Calculated properties

r2SCAN meta-GGA predicts that the NiWTi2(110) surface (P4/mmm) (10.9 Å thick layer) has a work function of 4.40 eV.
rVV10 gives a neutral Ga-site vacancy (site 1 of 2) in GaIn3Te2Se2 (P3m1) (48-atom supercell) (remark: doubtful: the moment doesn't fit the electron count, so bands are partly filled on this k-mesh) a net spin moment of the cell of 0.519 μB and a largest spin moment on one atom of 0.044 μB.
r2SCAN meta-GGA predicts that a Zn-for-Ge substitution (9-fold site) in Y5Ge3 (Fmmm) (1/12 substitution) has a substitution energy of 1.43 eV.
GGA-PBEsol gives ZnRu5Ta4 (P4/mmm) an elastic constant C11 of 272.0 GPa, an elastic constant C12 of 286.2 GPa, an elastic constant C13 of 203.8 GPa, an elastic constant C33 of 356.6 GPa and an elastic constant C44 of 93.89 GPa.
HSE06 hybrid DFT predicts that the ScLiK2Cl6(100) surface (I4/m) (13.8 Å thick layer) has a mean distance to the nearest neighbour of 2.553 Å, a distance between the film's outermost nuclei of 13.40 Å and a shortest distance between two atoms of 2.215 Å.
PET-OMAD-S (machine-learned potential) predicts that a neutral Ag-on-Rh antisite in Mg4Rh2Ag3 (P-3m1) (36-atom cell, from the pure elements) has a formation energy of 0.33 eV.
GGA-PBEsol predicts that the Mo5V4(110) surface (C2/m) (7.4 Å thick layer) has a density of states within about 0.2 eV of the Fermi level of 0.972 states/eV per atom.
PET-OMat-S (machine-learned potential) gives the Ir2Nb2Mg(100) surface (P4/mbm) (7.6 Å thick layer) a surface energy of 2.31 J/m2.